{"compound": "gaseous Rh(iPr-amd)(CO)", "system": "name: carbonyl(N,N'-diisopropylacetamidinato)rhodium", "method": "ωB97M-V//ωB97X-D3(BJ)", "Rh 4d share of the orbital emptied by vertical ionization [%]": 51, "N 2p share of the orbital emptied by vertical ionization [%]": 39, "C 2p share of the orbital emptied by vertical ionization [%]": 4, "root-mean-square radius of the orbital emptied by vertical ionization [Å]": 1.7}
{"compound": "Ru (ruthenium metal)", "space_group": "No. 194", "system": "(6-1-50)-oriented surface, vicinal surface without reconstruction, (10-10) terraces ending in two closely spaced planes, edge termination ranked second in stability by PBEsol, whose most undercoordinated atom is 5-coordinate Ru", "method": "r2SCAN+rVV10 on rescaled PBEsol geometries", "remark": "not checked against measurements; run without spin, though a magnetic state lies lower", "surface energy [J/m²]": 3.78}
{"compound": "α-cristobalite SiO2(101) with 4.9 single silanols per nm²", "system": "etch step (*CH2)(*O)2SiF + HCl(g) → (*CH2)(*O)SiClF + *OH (HCl breaking the Si-O back bond; CH2 in place of one of the site's O neighbours), 1.63 nm² cell", "method": "RPBE//r2SCAN+rVV10", "remark": "not checked against measurements", "adsorption energy before reaction (negative if bound) [eV]": -0.09, "reaction energy (from the separated reactants to the product) [eV]": 1.17, "reaction energy (from the separated reactants to the product, at the best site found) [eV]": 0.56}
{"compound": "an isolated pair of neutral Hf and Au atoms", "system": "lowest electronic state found, head-on collision, by centre-of-mass energy", "method": "scalar-relativistic MP2", "remark": "not checked against measurements; lacks spin-orbit coupling, which matters here", "distance of closest approach (at 1 eV) [Å]": 1.918, "distance of closest approach (at 3 eV) [Å]": 1.843, "distance of closest approach (at 10 eV) [Å]": 1.686, "distance of closest approach (at 100 eV) [Å]": 1.226}
{"compound": "amorphous InGaZnO4 with a low mass density of 5.24 g cm⁻³", "system": "Zn atom (neighbours O at 1.86, 2.06 and 2.08 Å; H at 1.59 Å; nearest metal In at 2.96 Å; 1.59 Å from the defect) at interstitial H (charge -1; as H on metal; nearest metals Zn at 1.6 Å, Zn at 1.7 Å, In at 3.3 Å, Zn at 3.4 Å and Zn at 3.4 Å)", "method": "r2SCAN ΔSCF", "remark": "not checked against measurements; a learned potential made the glass; usually not the lowest form at this charge; without the cell's charged background, about 0.2 eV higher per unit of positive charge", "core-level Zn 2p binding-energy shift (relative to its element's mean in the defect-free film) [eV]": 0.01}
{"compound": "polar orthorhombic (Pca21) ZrO2 with Fe on 12.5% of the cation sites and compensating vacancies on 3.12% of the O sites", "system": "stress-free, one quasi-random Zr28Fe4O62 cell, single domain, axis 1 the long one and 3 along the polarization as counted from fluorite", "method": "r2SCAN+rVV10", "remark": "not checked against measurements", "piezoelectric constant e33 [C/m²]": -1.48, "piezoelectric constant e31 [C/m²]": -1.44, "piezoelectric constant e32 [C/m²]": -1.98, "piezoelectric constant e15 [C/m²]": -0.13, "piezoelectric constant e24 [C/m²]": 0.71}
{"compound": "ZrCo3B2", "space_group": "R-3m", "system": "r2SCAN structure", "method": "r2SCAN + Boltzmann transport with a constant mean free path", "remark": "this method missed its lab check; the bands' parts of the mean Hall coefficient nearly cancel, so unequal scattering could change even its sign; so anisotropic that a polycrystal's value can lie far from the mean", "ordinary weak-field Hall coefficient at 295 K (negative if electron-like) (field along a) [×10⁻¹⁰ m³/C]": 3.90, "ordinary weak-field Hall coefficient at 295 K (negative if electron-like) (field along c) [×10⁻¹⁰ m³/C]": -3.93, "ordinary weak-field Hall coefficient at 295 K (negative if electron-like) (averaged over directions) [×10⁻¹⁰ m³/C]": 1.29}
{"compound": "tetragonal (P42/nmc) ZrO2 with Gd on 6.25% of the cation sites and compensating vacancies on 1.56% of the O sites", "system": "clamped to the polar phase's (001) plane at 0% biaxial strain, in its own lowest orientation, one quasi-random Zr30Gd2O63 cell", "method": "DFT (LDA)", "remark": "the same calculation in r2SCAN+rVV10 missed its lab check", "energy relative to the polar Pca21 film [meV per formula unit]": -6.9}
{"compound": "gas-phase dissociative electron attachment e⁻ + SiMe2(NMe2)2 → SiMe(NMe2)2⁻ + CH3", "method": "CCSD(T)//ωB97X-D3(BJ)", "remark": "not checked against measurements", "thermochemical threshold energy at 0 K [eV]": 2.93}
{"compound": "amorphous multicomponent oxide with In, Ga and Zn cations in a mole ratio of 4:2:3", "system": "O atom (neighbours Ga at 1.82 Å (which has 4 O), Ga at 1.83 Å (4 O), In at 2.20 Å (6 O)), quenched structure 3, no defects, broadening of 1 eV, energy axis shifted so the ZnO peak matches experiment", "method": "LAK with a full core hole on r2SCAN geometries", "remark": "not checked against measurements; a learned potential made the glass", "peak cross-section of the O K-edge absorption (1st of 3 peaks) [Mb]": 1.13, "peak cross-section of the O K-edge absorption (2nd of 3 peaks) [Mb]": 0.80, "peak cross-section of the O K-edge absorption (3rd of 3 peaks) [Mb]": 0.40}
{"compound": "Ru-site S at the [1-10] symmetric tilt Σ3 (112) grain boundary in CsCl-type RuAl", "system": "1 solute atom per 0.87 nm²", "method": "DFT-PBEsol", "remark": "not checked against measurements", "segregation energy from a substitutional site in bulk RuAl (negative if bound) (most stable site) [eV]": -1.00}
{"compound": "monoclinic HfO2", "space_group": "P21/c", "system": "Au on Hf's site, net spin 0 μB at charge +1 and 1 μB at charge 0, in a metastable form at charge 0", "method": "hybrid DFT (HSE06)", "remark": "one charge is never the lowest (negative U); the host also self-traps holes; such energies were too low in their lab check", "vertical emission energy if radiative (hole capture at charge 0) [eV]": 0.44, "vertical photoionization energy (hole release from charge +1) [eV]": 3.01}
{"compound": "the gas-phase silylation Ni(CH2CHCH2)Cp + Si2H6 → Ni(SiH3)Cp + SiH3CH2CHCH2", "method": "r2SCAN-D4//ωB97X-D3(BJ)", "remark": "not checked against measurements; the saddle lies below the separated products", "activation enthalpy at 298 K (from separated reactants, singlet path) [kJ/mol]": 52.3}
{"compound": "the Σ43 (335)[1-10] symmetric tilt grain boundary in diamond-cubic C", "method": "hybrid DFT (HSE06)", "remark": "not checked against measurements", "work of separation [J/m²]": 8.60}
{"compound": "wz-AlN containing Mg and Zr at overall cation-site fractions of 12.5% and 12.5%, with both dopants limited to every other (0001) cation layer", "system": "fully relaxed Al36Mg6Zr6N48 supercell, single-domain", "method": "DFT-PBEsol", "remark": "not checked against measurements", "piezoelectric constant e33 [C/m²]": 1.88, "piezoelectric constant e31 [C/m²]": -0.64, "piezoelectric constant e15 [C/m²]": -0.39, "piezoelectric constant e31,f of a clamped film [C/m²]": -1.46}
{"compound": "monolayer puckered SnS (free-standing) containing S_Sn", "method": "r2SCAN+rVV10+SOC", "remark": "the same atoms are lower as another defect; one charge is never the lowest in HSE06 (negative U); an unsure charge correction; such values missed their lab check", "transition level above valence band (-1/-2) [eV]": 0.79, "transition level below conduction band (-1/-2) [eV]": 0.99, "transition level relative to the vacuum level (-1/-2) [eV]": -4.17}